| crystal | method | d_min(Ti–N), adsorbate Ti to surface N [Å] | nearest-neighbor distance from adsorbate Ti to surface Ti [Å] | d_min(F–Ti), adsorbate F to surface Ti [Å] | d_min(N–Ti), adsorbate N to surface Ti [Å] | length of the Ti–F bond in the adsorbed state [Å] | length of the Ti–N bond in the adsorbed state [Å] |
|---|---|---|---|---|---|---|---|
| TiNF on N/Ti-terminated TiN(100) | rev-vdW-DF2 | 1.91 | 2.74 | 2.14 | 1.81 | 1.99 | 1.81 |